Q: What does r2SCAN give for NaWMoO6 (P4mm)?
A: The average volume per atom is 12.5 Å^3/atom.

Q: What does LAK give for KLi2P (Pmmn)?
A: The average volume per atom is 21.4 Å^3/atom.

Q: What does r2SCAN give for La2AgAl (P4/mmm)?
A: The average volume per atom is 27.6 Å^3/atom.

Q: What does r2SCAN give for NaMoSi2O6 (I4/m)?
A: The average volume per atom is 13.4 Å^3/atom.

Q: What does r2SCAN+U give for CoScO3 perovskite?
A: The average volume per atom is 9.3 Å^3/atom.

Q: What does r2SCAN+rVV10 give for Ge2SiO6 (Pmc21)?
A: The average volume per atom is 10.5 Å^3/atom.

Q: What does r2SCAN+U give for LiNiFeV2O8 (P-1)?
A: The average volume per atom is 10.7 Å^3/atom.

Q: What does PBE give for B2 IrAl?
A: The average volume per atom is 13.7 Å^3/atom.